Rb2ZnGeSe4 (I-42m, #121), (100) plane strained biaxially by -3% by LDA -> cell volume per atom 25 Å³/atom